According to r²SCAN, Cl migration by the interstitial mechanism in Mo3Si (Pm-3n) (at the highest saddle for diffusion in three dimensions, Cl next to 3 Mo and 2 Si) has a vibrational energy ħω of Cl in the fixed host (lower of two modes across the path) of 55 meV and a vibrational energy ħω of Cl in the fixed host (higher of two modes across the path) of 55 meV. At the r²SCAN level, interstitial chlorine in trinickel silicide (No. 221) (alternative low-energy site, Cl coordinated by 6 Ni and 2 Si, 1.24 Å from the nearest ideal Ni position, with host Ni displaced off-lattice) shows a vibrational energy ħω of Cl in the fixed host (lowest of three modes) of 20 meV, a vibrational energy ħω of Cl in the fixed host (middle of three modes) of 29 meV and a vibrational energy ħω of Cl in the fixed host (highest of three modes) of 59 meV. At the r²SCAN level, interstitial chlorine in titanium carbide (No. 225) (competing low-energy geometry, Cl_C plus the kicked-out C in an off-lattice position, Cl coordination: 6 Ti + 5 C, d(Cl–nearest ideal C site) = 0.05 Å) shows a vibrational energy ħω of Cl in the fixed host (lowest of three modes) of 42 meV, a vibrational energy ħω of Cl in the fixed host (middle of three modes) of 44 meV and a vibrational energy ħω of Cl in the fixed host (highest of three modes) of 45 meV.